Computed values

β-Si$_3$N$_4$(0001) surface with 6.0 NH$_2$/nm² and 6.0 NH/nm², reaction N-H* + SnCl4 → N-SnCl3* + HCl (first ligand exchange), periodic cell with a 1.50 nm² cross section; transition-state theory on HSE06-D3(BJ)//r2SCAN+rVV10 with a ωB97M-V cluster correction (remark: r2SCAN+rVV10 missed its lab check on barriers); base-10 logarithm of the forward reaction rate (s⁻¹ per vacant site) for the gaseous reactant at 1 Torr and 100 °C: -1.0; base-10 logarithm of the forward reaction rate (s⁻¹ per vacant site) for the gaseous reactant at 1 Torr and 200 °C: -0.8; base-10 logarithm of the forward reaction rate (s⁻¹ per vacant site) for the gaseous reactant at 1 Torr and 300 °C: -0.6; base-10 logarithm of the forward reaction rate (s⁻¹ per vacant site) for the gaseous reactant at 1 Torr and 400 °C: -0.5
α-cristobalite SiO2(101) with 4.9 single silanols per nm², reaction O-VO(OiPr)2* + H2O → O-VO(OH)(OiPr)* + iPrOH (co-reactant's ligand exchange; following O-H* + VO(OiPr)3 → O-VO(OiPr)2* + iPrOH; the grafted V is bonded to one O of the surface), 1.63 nm² cell; transition-state theory on ωB97M-V//r2SCAN+rVV10 (remark: r2SCAN+rVV10 missed its lab check on barriers; the products lie above the transition state; the reference surface relaxed to a lower form); log₁₀ of the rate of crossing the barrier from the gas, per free site, in s⁻¹, at p = 1 Torr and T = 100 °C: -0.6; log₁₀ of the rate of crossing the barrier from the gas, per free site, in s⁻¹, at p = 1 Torr and T = 200 °C: -0.3; log₁₀ of the rate of crossing the barrier from the gas, per free site, in s⁻¹, at p = 1 Torr and T = 300 °C: -0.2; log₁₀ of the rate of crossing the barrier from the gas, per free site, in s⁻¹, at p = 1 Torr and T = 400 °C: 0.0; log k (base 10, s⁻¹) referenced to the adsorbed state, T = 100 °C: 2.1; log k (base 10, s⁻¹) referenced to the adsorbed state, T = 200 °C: 4.1
(0001) face of 4H-SiC with one hydrogen atom bonded to every surface silicon atom, etch step (*C)2SiH2 + H(g) → (*C)SiH3 + *C• (H• breaking the Si-C back bond, from the Si side; once the site has reacted with 1 H2), periodic slab with a lateral area of 0.98 nm²; transition-state theory on RPBE//r2SCAN+rVV10 (remark: r2SCAN+rVV10 missed its lab check on barriers; a lower path may exist; on the hexagonally stacked one of this polytype's two terraces; semilocal DFT tends to lower or remove radicals' barriers); base-10 logarithm of the reaction rate in s⁻¹ per unoccupied site, starting from the gaseous reactant at 1 Torr and 25 °C: 0.9
Ge(111), with one Br on each top Ge atom, etch step (*Ge)3GeBr + HCl(g) → (*Ge)2GeBrCl + *GeH (HCl breaking the Ge-Ge back bond), 1.25 nm² cell; transition-state theory on rev-vdW-DF2//r2SCAN+rVV10 (remark: r2SCAN+rVV10 missed its lab check on barriers); log10 of the rate per vacant site in s⁻¹ for barrier crossing from the gas phase, 1 Torr and 25 °C: -47.4; log10 of the rate per vacant site in s⁻¹ for barrier crossing from the gas phase, 1 Torr and 250 °C: -26.0; log10 of the rate per vacant site in s⁻¹ for barrier crossing from the gas phase, 1 Torr and 600 °C: -14.5; common logarithm of the elementary-step rate constant in s⁻¹ at 25 °C, referenced to the adsorbed state: -41.2; common logarithm of the elementary-step rate constant in s⁻¹ at 250 °C, referenced to the adsorbed state: -18.9